FeNiGe in P63/mmc, +1.6% biaxial strain in the (11-20) plane by LDA (VWN) => net moment 0.74 μB per atom
L12 Pt3Ni in #221 by DFT-PBE (remark: doubtful) => net moment 0.24 μB per atom
ferberite (FeWO4) in P2/c by BLYP => net moment 0.67 μB per atom
LiCo4Au2Cd in #47 by DFT (LDA) => net moment 0.75 μB per atom